Simulation summary

## Lu2Fe2O3Se2 [I4/mmm]
MACE-MPA-0 (machine-learned potential) results
average volume per atom: 16 Å³/atom

## ordered Cs0.5K0.5GeH3 [Pm]
HSE06 hybrid DFT results
calculated lowest direct bandgap: 3.229 eV
GH: 5.48 GPa
aggregate Young's modulus Y (VRH): 13.83 GPa
νH: 0.262
isotropic aggregate VP: 2.522 km s⁻¹
transverse acoustic velocity vT in polycrystalline form: 1.431 km s⁻¹

## Ti2Fe3Co2 [Cm]
DFT (PBEsol) results
remark: doubtful
crystal density: 7.615 g/cm³
average nearest-neighbor distance ⟨dNN⟩: 2.427 angstrom
a-axis length: 16.46 angstrom
b-axis length: 4.005 angstrom
lattice parameter c: 2.538 angstrom
interaxial angle β in the conventional cell: 96.60 deg

## Ti4Al3 [P6/mmm], +2% uniaxial strain along [11-20], other dimensions held
HSE06 hybrid DFT results
D(E) averaged from about 0.2 eV below to about 0.2 eV above EF: 0.397 states/eV per atom
total energy per atom referenced to zero strain: 5.315 meV per atom
uniaxial normal stress (compression negative): 5.135 GPa

## CdHg2S2Se [C2]
rev-vdW-DF2 results
effective mass of electrons: 0.66 m_0

## CdPb3Zn4Se8 [P3m1]
r2SCAN+rVV10 results
average volume per atom: 28 Å³/atom

## ScGe2 [Cmcm]
r2SCAN meta-GGA results
D(E) averaged from about 0.2 eV below to about 0.2 eV above EF: 0.377 states/eV per atom

## Mn3Si [Pm-3n], at 8 GPa
HISS results
D(E) averaged from about 0.2 eV below to about 0.2 eV above EF: 0.325 states/eV per atom
spin polarization ratio near the Fermi energy: -8.65 %
largest local spin magnetic moment μ_spin: 4.072 Bohr magnetons
experimental value: Mn3Si (Heusler type, Fm-3m) at ambient pressure: ordered moment = 0.2 μB (for Mn, Mn II site, approximate)

## Cd3Sn2Se2Te3 [C2/m]
DFT (PBEsol) results
D(E) averaged from about 0.2 eV below to about 0.2 eV above EF: 0.171 states/eV per atom
GH: 22.30 GPa
aggregate Young's modulus Y (VRH): 58.45 GPa
νH: 0.310
isotropic aggregate VP: 3.418 km s⁻¹
transverse acoustic velocity vT in polycrystalline form: 1.792 km s⁻¹

## MnGe4Se5 [I4]
DFT (PBEsol) results
remark: not the ground state
GH: 36.46 GPa
aggregate Young's modulus Y (VRH): 89.98 GPa
elastic stiffness constant C11: 151.1 GPa
elastic stiffness constant C12: 31.05 GPa
elastic stiffness constant C13: 4.52 GPa
elastic stiffness constant C33: 130.4 GPa

## NiW3 [Fm-3m]
EAM (force field) results
remark: without LO-TO splitting
highest-frequency Γ mode without LO–TO splitting: 208 cm⁻¹

## NaFeH3 [P6_3/mmc], spins parallel
AM05 results
net magnetic moment μ: 0.4 μ_B/atom

## Ca5Bi2O2 [P4/mmm], +1.2% biaxial strain in the (001) plane
evGW0@r2SCAN results
optical absorption threshold at 10 per micron: 2.766 eV
reflectance R at λ = 589 nm: 23.11 %
RI at 589 nm: 2.851
extinction coefficient k at 589 nm: 0.001
RI at 193 nm: 1.482
extinction coefficient k at 193 nm: 2.313

## CdZn5STe3Se2 [Pm], on the lattice of MgZn5STe3Se2
TASK results
effective mass of electrons: 0.17 m_0

## SnHg3S4 [P-43m]
TASK results
effective mass of electrons: 0.69 m_0

## NbBSe [R-3m]
HSEsol results
calculated band-gap energy: 0.0 eV

## Ru2Pt7 [P-31m]
r2SCAN+SOC results
D(E) averaged from about 0.2 eV below to about 0.2 eV above EF: 1.339 states/eV per atom

## GaAs5 [Cc], at 2 GPa
rev-vdW-DF2 results
calculated band-gap energy: 0.0 eV

## Pb3SnSeTe2S [Pmm2], Pmm2 order with 62% unlike pairs
r2SCAN50 results
remark: doubtful: it includes the strain energy of another functional's geometry
total energy with respect to the Pmm2 configuration with 46% unlike-atom pairs: 0.817 meV per atom

## LuNiP2 [P4/nmm]
HISS results
D(E) averaged from about 0.2 eV below to about 0.2 eV above EF: 0.366 states/eV per atom

## CaZn7O8 [P3m1]
rigid-ion Morse (force field) results
elastic stiffness constant C44: 36.81 GPa
νH: 0.397
isotropic aggregate VP: 5.717 km s⁻¹
transverse acoustic velocity vT in polycrystalline form: 2.361 km s⁻¹
Debye temperature from elastic constants: 344.3 K

## MoTaS2Se2 [P-6m2]
rev-vdW-DF2 results
E_f: -0.9 eV per atom

## CsAsH [C2/m]
DFT (PBEsol) results
remark: without LO-TO splitting
highest-frequency Γ mode without LO–TO splitting: 1945 cm⁻¹

## Ga5B3N7Sb [P3m1]
r2SCAN+rVV10 results
D(E) averaged from about 0.4 eV below to about 0.4 eV above EF: 0.058 states/eV per atom

## BaAl4 [I4/mmm]
PET-OMAD-S (machine-learned potential) results
lowest zone-centre optic mode frequency (negative when imaginary): 70.82 cm⁻¹

## Sc4BiTeSeS [P2/m]
r2SCAN meta-GGA results
D(E) averaged from about 0.2 eV below to about 0.2 eV above EF: 0.493 states/eV per atom

## PbHgSe2 [P4/mmm]
DFT-LDA results
D(E) averaged from about 0.2 eV below to about 0.2 eV above EF: 0.418 states/eV per atom

## Hf3GeSn2 [P3m1]
r2SCAN meta-GGA results
E_f: 0.4 eV per atom

## RuIr7 [Fm-3m]
DFT (PBEsol) results
D(E) averaged from about 0.2 eV below to about 0.2 eV above EF: 0.962 states/eV per atom

## Ca2ZrO4 [I4/mmm]
DFT (PBEsol) results
E_f: -3.2 eV per atom

## CoAgCuAl [Pmmm]
DFT (PBEsol) results
average volume per atom: 13 Å³/atom

## MnFe3 [Pmma], +4.5% uniaxial strain along [100]
MEAM (force field) results
average volume per atom: 12 Å³/atom